First-principles data

formula, symmetry, case, method, remark, theoretical minimum direct band gap [eV], experiment
SrSe, #225, fixed CaSe cell, HSE06@PBE, -, 3.406, "unstrained SrSe (NaCl structure, Fm-3m): smallest direct gap = 4.47 eV (2 K, at X)"
Ti2CO2, I-4m2, +1.2% biaxial strain in the (110) plane, PBE+D3(BJ), -, 0.921, -
GeSi7, I-42m, -1% biaxial strain in the (001) plane, GFN1-xTB (tight binding), -, 0.524, -
emplectite CuBiS2, -, +3% strain applied along the [100] axis, HSE, -, 1.287, unstrained CuBiS2 (Pnma): band gap = 1.65 eV
2H-SiC, P63mc, -1% uniaxial strain along [0001], GW (G₀W₀@PBE), -, 4.876, "unstrained SiC (3C, F-43m): smallest direct gap = 5.8 eV (X5v-X1c critical point transition, assigned with band calculation, reflectivity)"
Na2NbBiO6, R-3, -, GGA-PBE, -, 1.643, -
WMoS4, -, "sheet, +2% uniaxial strain in its plane, at right angles to a shortest lattice vector", GGA-PBE, -, 1.728, -
ordered Cd0.2Mg0.8O, #119, "(001) biaxial strain, ε∥ = -2.4%, ε⊥ = 0", B3LYP, -, 3.885, -
ordered W0.75Mo0.25O3, #99, -2% equibiaxial strain in (001), GGA-PBEsol, doubtful: the gap is so narrow that the bands may be crossed or inverted, 0.139, -
MgZn2S3, P3m1, -, HSE06@PBE, -, 3.533, -
YScO3, #156, -, HSE, -, 5.591, -
HfSiO4, #65, -, GW (G₀W₀@LDA), -, 4.029, -
Al8AsP3Sb4, #160, -, HSE06@PBE, -, 1.028, -
ordered Ge0.25Si0.75, #156, +2% equibiaxial strain in (10-10), r²SCAN, -, 0.938, -
GeSb2Te4, -, 2D form, PBE0@PBE, -, 1.386, -
Hf2N2ClBr, -, 2D form, HSE06@PBE, -, 3.654, -